{"compound": "Cd₃Hg₃Se₅Te", "space_group": "P3m1, trigonal", "method": "MACE-MPA-0 (machine-learned potential)", "B_0 [GPa]": 38}
{"compound": "TiV3Te8", "space_group": "R-3m", "system": "spins up-up-down", "method": "r2SCAN+D3(BJ)", "total magnetic moment per atom [μB per atom]": 0.1}
{"compound": "ScHfBi", "space_group": "P4/nmm, tetragonal", "method": "PET-OMAD-S (machine-learned potential)", "remark": "without LO-TO splitting", "ω_max(Γ) [cm-1]": 200}
{"compound": "Ruddlesden-Popper strontium orthostannate", "space_group": "I4/mmm, tetragonal", "system": "at 3 GPa", "method": "LAK", "orientationally averaged effective hole mass (harmonic average) [m_e]": 1.396}
{"compound": "LaZn₂GeSb", "space_group": "P4/nmm, tetragonal", "method": "PET-OMat-S (machine-learned potential)", "single-crystal elastic constant C11 [GPa]": 51.25, "single-crystal elastic constant C12 [GPa]": 73.28, "single-crystal elastic constant C13 [GPa]": 43.50, "single-crystal elastic constant C33 [GPa]": 80.34, "single-crystal elastic constant C44 [GPa]": 6.46}
{"compound": "SnSe₃", "space_group": "P4/nmm, tetragonal", "method": "DFT (PBEsol)", "remark": "doubtful: it relaxed to a cell whose proportions differ from the given one's by over 8%", "DOS near E_F (about ±0.2 eV) [states/eV per atom]": 0.350, "arithmetic mean of the Voigt and Reuss shear moduli [GPa]": 14.25, "E_VRH [GPa]": 38.92, "single-crystal elastic constant C11 [GPa]": 104.4, "single-crystal elastic constant C12 [GPa]": 64.66, "single-crystal elastic constant C13 [GPa]": 35.22}
{"compound": "FeAl₅", "space_group": "P-62m, hexagonal", "system": "AFM, alternating (0001) planes", "method": "r2SCAN meta-GGA", "calculated band gap [eV]": 0.0}
{"compound": "Mn4NiC2As", "space_group": "P-6m2", "method": "BEEF-vdW", "formation energy [eV per atom]": 0.0}
{"compound": "PuRu", "space_group": "Pm-3m, cubic", "system": "uniaxial [110] strain of +0.8%", "method": "r2SCAN meta-GGA", "remark": "doubtful", "lowest zone-center optical phonon frequency (negative if imaginary) [cm-1]": 127.8}
{"compound": "Hf₆CoTe₂", "space_group": "P-62m, hexagonal", "method": "r2SCAN+rVV10", "formation energy [eV per atom]": -0.5}
{"compound": "Mo₂Co", "space_group": "I4/mcm, tetragonal", "method": "HSEsol", "DOS near E_F (about ±0.2 eV) [states/eV per atom]": 0.760}
{"compound": "TiRhCoCu", "space_group": "Pmmm, orthorhombic", "method": "PBEsol+DMFT", "largest long-lived d-shell local moment in the paramagnetic state [μ_B]": 0.492, "largest unscreened (instantaneous) d-shell local moment [μ_B]": 1.591, "mass enhancement m*/m": 1.622}
{"compound": "PtCuGaCd", "space_group": "F-43m, cubic", "method": "mBEEF", "calculated band gap [eV]": 0.0}
{"compound": "Zr4HfSiN2", "space_group": "P-6m2", "system": "+1.2% biaxial strain in the (0001) plane", "method": "HSE12s", "calculated band gap [eV]": 0.0}
{"compound": "Ta₂Ru₅", "space_group": "R-3m, rhombohedral", "method": "r2SCAN meta-GGA", "calculated band gap [eV]": 0.0}
{"compound": "HfPtS₄", "space_group": "P-3m1, trigonal", "method": "SCAN", "remark": "doubtful: it includes the strain energy of another functional's geometry", "formation energy [eV per atom]": -1.2}
{"compound": "Cu₂ZnSi₂", "space_group": "C2/m, monoclinic", "system": "biaxial ε_∥ = -2%, (001) plane", "method": "HSEsol", "DOS near E_F (about ±0.2 eV) [states/eV per atom]": 0.212, "average in-plane stress (σ_xx + σ_yy)/2 (tensile > 0) [GPa]": -4.203}
{"compound": "CeLi₂Au₃", "space_group": "P4/mmm, tetragonal", "method": "HSEsol", "calculated band gap [eV]": 0.0}
{"compound": "NaCl", "space_group": "R3m", "system": "-1.5% biaxial strain in the (11-20) plane", "method": "r2SCAN meta-GGA", "relative change in the (11-20) interplanar spacing [%]": 2.297}
{"compound": "RhCoNi₂Al₄", "space_group": "Amm2, orthorhombic", "method": "DFT (PBEsol)", "formation energy [eV per atom]": -0.7}
{"compound": "CaInSn", "space_group": "P6₃/mmc, hexagonal", "method": "DFT-LDA", "remark": "doubtful", "DOS near E_F (about ±0.2 eV) [states/eV per atom]": 0.360}
{"compound": "W₄BC", "space_group": "P2/c, monoclinic", "method": "r2SCAN meta-GGA", "minimum distance from W to its nearest neighbors [Å]": 2.105, "longest W–X distance (X = first-shell neighbor) [Å]": 2.165}
{"compound": "TaCo₃Al₂", "space_group": "P4/mmm, tetragonal", "method": "r2SCAN-L", "calculated band gap [eV]": 0.0}
{"compound": "Y₃Sc₃RhPbSi", "space_group": "P-6, hexagonal", "method": "HSE06 hybrid DFT", "remark": "doubtful: the average over energy may be far from the value at the Fermi level itself, and can even change the other way", "DOS near E_F (about ±0.2 eV) [states/eV per atom]": 0.650}
{"compound": "Sc₃Ni₂Cd", "space_group": "P4/mmm, tetragonal", "method": "MS1", "volume [Å³ per atom]": 18}
{"compound": "Pb₃ZnSSe₃", "space_group": "Amm2, orthorhombic", "system": "at 1.5 GPa", "method": "M11", "calculated lowest direct bandgap [eV]": 5.064}
{"compound": "CsBe₄Sb₃", "space_group": "P4/mmm, tetragonal", "system": "same cell size and shape as CsBe₄As₃", "method": "HSE06 hybrid DFT", "calculated band gap [eV]": 0.0}
{"compound": "MgAuSn2", "space_group": "Cmcm", "method": "DFT (PBEsol)", "volume [Å³ per atom]": 23}
{"compound": "CrPt5", "space_group": "Pm", "method": "DFT (PBEsol)", "lattice parameter a [Å]": 2.737, "cell length b [Å]": 4.555, "c-axis lattice parameter [Å]": 7.199, "ρ_calc [g/cm^3]": 19.36, "⟨d_NN⟩ [Å]": 2.673, "conventional-cell β [°]": 100.9}
{"compound": "ScCr5", "space_group": "C2/m", "method": "HSE06 hybrid DFT", "volume [Å³ per atom]": 13}
{"compound": "Li2AlH5", "space_group": "P4/mmm", "method": "mBEEF", "orientationally averaged effective hole mass (harmonic average) [m_e]": 0.842}
{"compound": "Y₂Cr₂Si₃", "space_group": "C2/m, monoclinic", "method": "DFT-LDA", "remark": "doubtful: it includes the strain energy of another functional's geometry", "formation energy [eV per atom]": -0.3}